Calculated properties

When an O atom (bonded to 2 In and 1 Zn at 2.09 to 2.12 Å) in amorphous In-Ga-Zn oxide (In:Ga:Zn = 3:1:1) (defect-free, quenched sample 1) is calculated with HSE06 on r²SCAN geometries (remark: such values missed their lab check; a learned potential made the glass), the C_Q (e²qQ/h) of ¹⁷O is -2.30 MHz.
We ran r²SCAN+rVV10 on m-phase HfO2 (P21/c) with a silicon content of 6.25% of all cations (clamped to the polar phase's (111) plane at -1% biaxial strain, in its own lowest orientation, one quasi-random Hf30Si2O64 cell) (remark: not checked against measurements; the monoclinic phase is strongly distorted) and found that its ⟨ε^S⟩, static relative permittivity is 21.9, its static permittivity normal to the film at fixed strain, with its long axis at about 55° to the film's normal, its twofold axis at about 55° to the film's normal and the normal within its acute angle is 19.4, its direction-averaged optical permittivity is 4.49, its lowest principal static dielectric constant at constant strain is 15.1, its intermediate principal static κ at fixed strain is 21.4 and its highest principal static relative permittivity at constant strain is 29.2.
When an In atom (bonded to 6 O; to 5 O without the defect; 2.95 Å from the defect) at interstitial H (charge -1; as a hydroxyl; nearest metals Zn at 2.3 Å, In at 2.6 Å, In at 2.8 Å, Zn at 2.9 Å and In at 2.9 Å) in In-Ga-Zn oxide (amorphous, 5:1:6 metal atomic ratio) is calculated with r2SCAN meta-GGA (remark: such values missed their lab check, which had only other elements; a learned potential made the glass; it may ionize in a larger cell; metals trap two of the electrons, and in HSE06 such forms are almost never as stable as charge +1), the ¹¹⁵In quadrupole coupling C_Q (eQV_zz/h) is -185 MHz and the asymmetry parameter of the nuclear quadrupole interaction is 0.71.
When SiMe2(NMe2)2 adsorbed on bare RuO2(110) (coverage 0.85 per nm², reacted: split into SiC4H12N (on O) and C2H6N (on Ru), 1 Si-N bond opened) is calculated with rev-vdW-DF2 (remark: the same calculation in r2SCAN+rVV10 missed its lab check; other products may be lower), the energy change on reactive adsorption of the gas-phase molecule (negative if exothermic) is -3.27 eV.
We ran PBE0-D3(BJ)//ωB97X-D3(BJ) on the gas-phase dissociation MgH(OiPr) → MgH + OiPr (remark: not checked against measurements) and found that its dissociation energy at 0 K is 3.93 eV.
We ran RPBE at r²SCAN's lattice on a H_i center in B4 zinc oxide (charge +1, C3v symmetry, local vibrational mode: the 3rd highest of 3, mostly of atoms other than the defect's H, in a phonon gap) (remark: its lab check passed, but had no case like this) and found that its harmonic wavenumber is 344 1/cm.
We ran r2SCAN meta-GGA on a free-standing 0.48 nm thick (0001) film of MoP [P-6m2] (3 atomic layers, both faces P-terminated) (remark: this method missed its lab check on elements' work functions) and found that its WF is 5.64 eV.
When hydroxylated α-Al2O3(0001) (15.3 nm⁻² bridging OH) with 10.2 nm⁻² of the OH exchanged for Cl (1.37 nm² cell) is calculated with r²SCAN+rVV10 (remark: a rebuilt layer, which a real surface needn't reach; from a provisional projection), the average Al-O back-bond ICOHP before surface modification (bonds that stay intact, surface Al that receives 1 added Cl) is -4.85 eV and the final-state average ICOHP of the unbroken back bonds to O of surface Al atoms having 1 added Cl neighbours is -5.16 eV.